First-principles data

Q: What does DFT-PBEsol give for SnRuLa3 (Pm-3m, no. 221) (remark: without LO-TO splitting)?
A: The highest zone-center phonon is 132 cm-1.

Task: estimate the DFT-r2SCAN result for MoMgO4 (I41/a, no. 88) (remark: without LO-TO splitting).
Answer: highest zone-center phonon 869 cm-1

Task: estimate the MACE-MPA-0 (machine-learned potential) result for Sb2GaP2As (I4mm, no. 107) (remark: without LO-TO splitting).
Answer: highest zone-center phonon 261 cm-1

Q: What does DFT-PBEsol give for Ti4Nb5 (P-3m1) (remark: without LO-TO splitting)?
A: The highest zone-center phonon is 218 cm-1.

Q: What does SevenNet-0 (machine-learned potential) give for Zn2GeSiP4 (I-4) (remark: without LO-TO splitting)?
A: The highest zone-center phonon is 375 cm-1.

Task: estimate the DFT-r2SCAN result for ZnCd2MgS4 (P-42m, no. 111) (remark: without LO-TO splitting).
Answer: highest zone-center phonon 343 cm-1

Q: What does SevenNet-0 (machine-learned potential) give for Hf4NbC3N2 (R-3m) (remark: without LO-TO splitting)?
A: The highest zone-center phonon is 609 cm-1.

Task: estimate the DFT-PBEsol result for RhCo7 (P-6m2) (remark: without LO-TO splitting).
Answer: highest zone-center phonon 292 cm-1

Task: estimate the PET-OMat-S (machine-learned potential) result for CuTa (Pm-3m, no. 221) (remark: without LO-TO splitting).
Answer: highest zone-center phonon 155 cm-1

Task: estimate the DFT-PBEsol result for SrAu3Sn (P4/nmm) (remark: without LO-TO splitting).
Answer: highest zone-center phonon 212 cm-1

Q: What does PET-MAD-S 1.6 (machine-learned potential) give for ZnCd2MgSe4 (P-42m, no. 111) (remark: without LO-TO splitting)?
A: The highest zone-center phonon is 286 cm-1.

Q: What does PET-OMat-S (machine-learned potential) give for NiMg2 (I4/mcm, no. 140) (remark: without LO-TO splitting)?
A: The highest zone-center phonon is 281 cm-1.